When Sn on Si's site next to Zn on Si's site in diamond cubic Si (space group Fd-3m) (charge -1, spin 1/2, about C3v symmetry, nucleus: Si with 4 Si at 2.35 to 2.36 Å, 5.89 Å from the atom with the most spin, mean of 3 alike) is calculated with r²SCAN on HSE06 geometries, the net spin on the atom (in its Voronoi cell) is 0.031 electrons.
When aqueous germanium–hydrogen bond oxidation in the Ge(SiH<sub>3</sub>)<sub>2</sub>(OH)–H cluster model of SiGe with HO<sub>2</sub>⁻ as the oxidizing agent (3 additional explicit water molecules, 1 M etchant, single-step oxidation, alternative to the lowest pathway found) is calculated with r²SCAN-D4/SMD//B3LYP-D4 (remark: this method missed its lab check; ωB97M-V's barriers for Ge and SiGe are far above those from measured etch rates), the Gibbs energy barrier at 25 °C (largest rise from the reactants or any minimum reached first) is 62.5 kJ/mol.
When the gas-phase reaction AlCl2(NHiPr) → AlCl2(NH2) + propene is calculated with CCSD(T)//PBE0-D3(BJ) (remark: not checked against measurements), the activation enthalpy at 298 K (one step) is 319.6 kJ/mol.
When the gas-phase dissociative electron attachment e⁻ + SbCl2(NMe2) → SbCl2⁻ + NMe2 is calculated with PBE0-D3(BJ)//ωB97X-D3(BJ) (remark: not checked against measurements; a ground state's spin is unsure), the thermochemical threshold energy at 0 K is 0.50 eV.